First-principles data

According to HSE, interstitial-type O defect near the boundary of non-crystalline HfO2 on non-crystalline InGaZn4O7 (3.3 Å into the amorphous InGaZn4O7 from interface 1, bonded to 1 O + 2 Zn at charge 0, bonded to 1 Hf + 3 Zn at charge -2) (remark: one site in one model; includes a wider rearrangement of the stack; the defect moves or rebonds away from this site; not converged with the cell's size; its depth differs with its charge; this method missed its lab check) has an effective correlation energy U (charge -1) of -0.55 eV.
At the TASK level, near-interfacial V_O in a stack of nitrided SiO2 on the polar basal planes of 4H-SiC (interface 1: nitrided SiO2/4H-SiC(0001), Si face, depth into amorphous SiO2: 0.9 Å, site coordination: 2 Si) (remark: one site in one model; the same calculation in HSE06 missed its lab check) shows an effective correlation energy U (charge +1) of -0.35 eV.
According to HISS, Ga on As's site near the interface of pseudomorphic Al0.25Ga0.75As on GaAs(001) (4.9 Å into the Al0.25Ga0.75As from interface 1, at a site bonded to 1 Al + 3 Ga) (remark: one site in one model; not converged with the cell's size; the same calculation in HSE06 missed its lab check) has an effective correlation energy U (charge +1) of 0.15 eV.
According to HSE06 (relaxed in HSE06), O interstitial in an amorphous Ga-Zn mixed oxide (Ga:Zn = 2:1 by moles of metal) (at a site where it rests at charge 0 as a peroxide ion, with O bonded to Ga at 1.89 Å, Zn at 2.10 Å, and O bonded to Ga at 1.95 Å, Zn at 2.16 Å, Zn at 2.22 Å) (remark: a learned potential made the glass; not checked against measurements, and a related check on crystals missed; one site in one model; includes a lasting rearrangement of the glass) has an effective correlation energy U of -0.94 eV.
According to HSE, N on O's site in amorphous In-Ga-Zn oxide (In:Ga:Zn = 3:1:2) (at an O site originally bonded to In at 2.08 Å, In at 2.16 Å, In at 2.20 Å, In at 2.28 Å) (remark: a learned potential made the glass; not checked against measurements, and a related check on crystals missed; a single hole may be bound too weakly; one site in one model) has an effective correlation energy U of -0.01 eV.
At the TASK level, an H atom in an interstitial position near the boundary between orthorhombic Hf0.5Zr0.5O2(100) and amorphous SiO2 (distance to interface 1 = 0.9 Å, in a-SiO2, CN(O) = 1 at q = +1, CN(Si) = 1 at q = -1) (remark: one site in one model; the H stays a proton, with its electrons on the stack's own atoms; the same calculation in HSE06 missed its lab check) shows an effective correlation energy U (charge 0) of -3.63 eV.
According to HSE, interstitial O in amorphous In-Ga-Zn oxide (In:Ga:Zn = 1:1:4) (at a site where it rests at charge 0 as a peroxide ion, with O bonded to Zn at 1.94 Å, Zn at 2.02 Å, Zn at 2.26 Å, and O bonded to In at 2.11 Å, In at 2.19 Å) (remark: a learned potential made the glass; not checked against measurements, and a related check on crystals missed; a single hole may be bound too weakly; one site in one model) has an effective correlation energy U of -1.66 eV.
According to HISS, an O vacancy near the interface of GeO2 on Ge(001) (3.5 Å into the amorphous GeO2 from interface 2, at a site bonded to 2 Ge) (remark: one site in one model; the same calculation in HSE06 missed its lab check) has an effective correlation energy U (charge +1) of -0.37 eV, an effective correlation energy U (charge 0) of 2.00 eV and an effective correlation energy U (charge -1) of 0.36 eV.
At the HSE level, N on O's site in amorphous InGaZnO4 (cooled at 3 K/ps) (at an O site originally bonded to Ga at 1.88 Å, Zn at 2.02 Å, Zn at 2.10 Å, In at 2.29 Å) (remark: a learned potential made the glass; not checked against measurements, and a related check on crystals missed; a single hole may be bound too weakly; one site in one model; includes a lasting rearrangement of the glass) shows an effective correlation energy U of -0.64 eV.
At the TASK level, Si_db (back-bonded to three O) near the interface of a nitrided SiO2 film on a Si(001) substrate (depth in a-SiO2 = 5.9 Å, relative to interface 1) (remark: one site in one model; the same calculation in HSE06 missed its lab check) shows an effective correlation energy U (charge 0) of 1.97 eV.
According to HISS, N_O in amorphous In-Ga-Zn-O (In:Ga:Zn = 2:1:2) (O site with Zn–O = 1.96 Å and In–O = 2.10, 2.18, 2.33 Å before defect formation) (remark: a learned potential made the glass; not checked against measurements, and a related check on crystals missed; a single hole may be bound too weakly; one site in one model; may include the glass's own relaxation; includes a lasting rearrangement of the glass) has an effective correlation energy U of -0.06 eV.
According to HSE, N_O in amorphous In-Ga-Zn-O (In:Ga:Zn = 5:1:3) (O site originally coordinated by Ga (1.85 Å) and two Zn (1.94 and 1.95 Å)) (remark: a learned potential made the glass; not checked against measurements, and a related check on crystals missed; a single hole may be bound too weakly; one site in one model) has an effective correlation energy U of -0.01 eV.
At the DD-PBE0 level, amorphous In-Zn-O (In:Zn = 1:1) containing one interstitial O2 molecule (at a site beside a void where it rests at charge 0 as a triplet O2 molecule, with O bonded to In at 2.60 Å, and O bonded to Zn at 2.29 Å, Zn at 2.40 Å) (remark: a learned potential made the glass; not checked against measurements, and a related check on crystals missed; one site in one model; includes a lasting rearrangement of the glass) shows an effective correlation energy U of 0.86 eV.
According to TASK, interstitial-type O defect near the boundary of non-crystalline HfO2 on non-crystalline In3GaZn2O8 (at a depth of 2.8 Å in amorphous HfO2 from interface 1, bonded to 3 Hf + 1 O for q = +2 and to 3 Hf for q = -2) (remark: one site in one model; the defect moves or rebonds away from this site; a charge may be bound only by the small cell; the same calculation in HSE06 missed its lab check) has an effective correlation energy U (charge +1) of 0.16 eV and an effective correlation energy U (charge 0) of 1.67 eV.
According to HSE06 (relaxed in HSE06), N_O in amorphous In-Ga oxide (In:Ga = 1:2) (site: O, original first shell: 3 Ga at 1.90/1.90/1.97 Å + 1 In at 2.54 Å) (remark: a learned potential made the glass; not checked against measurements, and a related check on crystals missed; one site in one model) has an effective correlation energy U of -0.86 eV.
At the HSE level, a Ga vacancy near the interface of Al2O3 on GaN(0001) (0.8 Å into the GaN from interface 1 (Ga-face (0001) GaN against Al2O3), site bonded to 3 N + 1 O) (remark: one site in one model; the defect moves or rebonds away from this site; includes a wider rearrangement of the stack; not converged with the cell's size; this method missed its lab check) shows an effective correlation energy U (charge +3) of 1.35 eV and an effective correlation energy U (charge +2) of 0.39 eV.
At the HSE level, near-interface V_O, a-Al2O3 on bixbyite In2O3(001) (0.0 Å into the bixbyite In2O3 from interface 1, at a site bonded to 1 Al + 2 In) (remark: one site in one model; not converged with the cell's size; this method missed its lab check) shows an effective correlation energy U (charge +1) of -0.70 eV.
According to HSE, an O vacancy near the interface of SiO2 on the polar faces of GaN (0.7 Å into the amorphous SiO2 from interface 1, the Ga face, (0001), of GaN against SiO2, at a site bonded to 2 Ga + 1 Si) (remark: one site in one model; includes a wider rearrangement of the stack; this method missed its lab check) has an effective correlation energy U (charge -1) of 0.52 eV.
At the HSE level, an N vacancy near the pseudomorphic Al0.5Ga0.5N/GaN(0001) interface (1.0 Å into the Al0.5Ga0.5N from interface 1, the Ga-face (0001) of GaN against Al0.5Ga0.5N, site bonded to 1 Al + 3 Ga) (remark: one site in one model; this method missed its lab check) shows an effective correlation energy U (charge +2) of -0.07 eV, an effective correlation energy U (charge +1) of 2.72 eV and an effective correlation energy U (charge 0) of 0.15 eV.
According to HISS, interstitial-type H defect near the boundary of non-crystalline Al2O3 on non-crystalline InGaZn4O7 (distance to interface 1 = 4.5 Å, in a-Al2O3, CN(O) = 1 at q = +1, CN(Al) = 2 at q = -1) (remark: one site in one model; the same calculation in HSE06 missed its lab check) has an effective correlation energy U (charge 0) of -3.62 eV.
According to HISS, oxygen vacancy near the a-Al2O3/a-InGaZnO4 interface (site with 2 Ga, 1 In and 1 Zn neighbors in amorphous InGaZnO4, 6.6 Å away from interface 2) (remark: one site in one model; includes a wider rearrangement of the stack; not converged with the cell's size; a lower structure may be missing; the same calculation in HSE06 missed its lab check) has an effective correlation energy U (charge +1) of -0.34 eV.
According to HSE, interstitial H near the interface of amorphous Al2O3 on β-Ga2O3(-201) (distance to interface 2 = 1.1 Å, in a-Al2O3, CN(O) = 1 at q = +1, CN(Ga) = 1 at q = -1) (remark: one site in one model; the H stays a proton, with its electrons on the stack's own atoms; this method missed its lab check) has an effective correlation energy U (charge 0) of -2.70 eV.
At the HSE06 (relaxed in HSE06) level, an interstitial O2 molecule in 2:1:3 amorphous In-Ga-Zn oxide (ratio In:Ga:Zn) (site bordering a void, geometry at charge 0: spin-triplet O2, both O atoms without metal bonds) (remark: a learned potential made the glass; not checked against measurements, and a related check on crystals missed; one site in one model) shows an effective correlation energy U of -0.42 eV.
At the DD-PBE0 level, interstitial oxygen in amorphous indium gallium zinc oxide (In:Ga:Zn = 1:4:1) (at a site where it rests at charge 0 as a peroxide ion, with O bonded to Ga at 1.89 Å, In at 2.11 Å, and O bonded to Ga at 1.94 Å, Zn at 2.10 Å) (remark: a learned potential made the glass; not checked against measurements, and a related check on crystals missed; a single hole may be bound too weakly; one site in one model) shows an effective correlation energy U of -0.25 eV.